Simulation summary

Crystal; System; Method; Remark; Result
V-doped β-Ga2O3 (C2/m, 4.17% of Ga sites substituted, 1.6×10²¹ cm⁻³); neutral dopant in a periodic supercell, site coordinated by 6 O, undoped r2SCAN lattice parameters, C_s site symmetry, without SOC; TASK on r2SCAN geometries; not checked against measurements; "magnetic moment per impurity atom 2 Bohr magnetons; magnetisation projected onto the V atom 1.98 Bohr magnetons; mag. moment on the atoms bonded to V -0.16 Bohr magnetons"
InGaZnO4 (R3m) with Pb on 25% of the Ga sites (3.1×10²¹ cm⁻³); crystal with Ga and Zn in separate layers, periodic array of neutral dopants, at the undoped r2SCAN lattice, no spin-orbit coupling; TASK on r2SCAN geometries; "not checked against measurements; its carriers are neither clearly free nor bound"; "magnetic moment per impurity atom 0.74 Bohr magnetons; magnetisation projected onto the Pb atom 0.25 Bohr magnetons; mag. moment on the atoms bonded to Pb 0.45 Bohr magnetons"
ZnO (P63mc) with Mo on 1.39% of the Zn sites (5.9×10²⁰ cm⁻³); periodic array of neutral dopants, at the undoped r2SCAN lattice, site symmetry 3m, no spin-orbit coupling; r²SCAN; not checked against measurements; "magnetic moment per impurity atom 2.03 Bohr magnetons; magnetisation projected onto the Mo atom 1.64 Bohr magnetons; mag. moment on the atoms bonded to Mo 0.14 Bohr magnetons"
In-doped ZnTe (F-43m, 5.6×10²⁰ cm⁻³, 3.12% of Zn sites substituted); neutral dopants in a periodic supercell, lattice constants fixed at the undoped r2SCAN+rVV10 values, without SOC; r²SCAN; "not checked against measurements; its carriers are neither clearly free nor bound"; "magnetic moment per impurity atom 0.92 Bohr magnetons; magnetisation projected onto the In atom 0.25 Bohr magnetons; mag. moment on the atoms bonded to In 0.40 Bohr magnetons"